{"formula": "γ-GaSe", "case": "2D slab, layer count 1", "xc": "PET-OMAD-S+D3(BJ) (machine-learned potential)", "formation energy from the elements [eV per atom]": -0.43}
{"formula": "monoclinic Ta5NbW6", "sg": "Cm, No. 8", "xc": "PET-OMat-S (machine-learned potential)", "formation energy from the elements [eV per atom]": -0.06}
{"formula": "rhombohedral AlIn3Sb3N", "sg": "R3m, No. 160", "xc": "r²SCAN", "formation energy from the elements [eV per atom]": -0.07}
{"formula": "NbSSe", "sg": "R3m", "case": "sheet, 1 layer", "xc": "PBE+D3(BJ)", "formation energy from the elements [eV per atom]": -0.89}